Simulation summary

trigonal AgGaPo2 [P3m1]; r2SCAN+rVV10; density 7.29 g/cm³; energy above competing phases 145 meV/atom; cohesive energy 2.76 eV/atom; states at Fermi level 0.30 per eV per atom
hexagonal iron antimonide Fe3Sb2 [P-6m2]; r2SCAN+rVV10; density 8.19 g/cm³; energy above competing phases 173 meV/atom; cohesive energy 3.90 eV/atom; states at Fermi level 0.53 per eV per atom
Ge2Se5 [C2]; r2SCAN+rVV10; density 4.73 g/cm³; energy above competing phases 16 meV/atom; cohesive energy 3.33 eV/atom
tetragonal thallium copper cobalt sulfide Tl3Cu8Co2S8 [I4/mmm]; DFT-r2SCAN; density 6.64 g/cm³; energy above competing phases 40 meV/atom; cohesive energy 3.68 eV/atom; states at Fermi level 0.29 per eV per atom
tetragonal lutetium scandium vanadium germanide LuScV2Ge2 [I4mm]; DFT-r2SCAN; density 6.97 g/cm³; energy above competing phases 11 meV/atom; cohesive energy 4.92 eV/atom; states at Fermi level 0.40 per eV per atom
Be2SnSiAs4 [I-4]; DFT-r2SCAN; density 4.68 g/cm³; energy above competing phases 15 meV/atom; cohesive energy 3.62 eV/atom
orthorhombic intermetallic V5Mn2Zn3 [Pmma]; DFT-r2SCAN; density 6.83 g/cm³; energy above competing phases 32 meV/atom; cohesive energy 3.54 eV/atom; states at Fermi level 0.57 per eV per atom
triclinic ScMoSbO6 [P-1]; r2SCAN+rVV10; density 3.56 g/cm³; energy above competing phases 53 meV/atom; cohesive energy 5.76 eV/atom
orthorhombic platinum hafnium iridium oxide PtHfIrO6 [Pmn2_1]; DFT-r2SCAN; density 10.52 g/cm³; energy above competing phases 41 meV/atom; cohesive energy 5.77 eV/atom; states at Fermi level 0.16 per eV per atom
VBeSi4 [I4/mcm]; DFT-r2SCAN; density 3.43 g/cm³; energy above competing phases 337 meV/atom; cohesive energy 4.42 eV/atom; states at Fermi level 0.37 per eV per atom
TiGe2N4 [R-3m]; DFT-r2SCAN; density 5.15 g/cm³; energy above competing phases 67 meV/atom; cohesive energy 5.12 eV/atom
orthorhombic magnesium tin boride Mg4SnB2 [Amm2]; DFT-r2SCAN; density 3.37 g/cm³; energy above competing phases 58 meV/atom; cohesive energy 3.34 eV/atom; states at Fermi level 0.27 per eV per atom
tetragonal intermetallic FePdPt [I4mm]; DFT-r2SCAN; density 13.87 g/cm³; energy above competing phases 10 meV/atom; cohesive energy 5.05 eV/atom; states at Fermi level 0.58 per eV per atom
hexagonal lithium strontium phosphide LiSrP [P6_3/mmc]; DFT-r2SCAN; density 3.13 g/cm³; energy above competing phases -69 meV/atom; cohesive energy 3.41 eV/atom
monoclinic SiAs2S5 [P2_1/c]; DFT-r2SCAN; density 2.71 g/cm³; energy above competing phases 1 meV/atom; cohesive energy 3.54 eV/atom
rhombohedral magnesium chromium arsenide Mg5CrAs4 [R3m]; r2SCAN+rVV10; density 3.88 g/cm³; energy above competing phases 61 meV/atom; cohesive energy 3.15 eV/atom; states at Fermi level 0.10 per eV per atom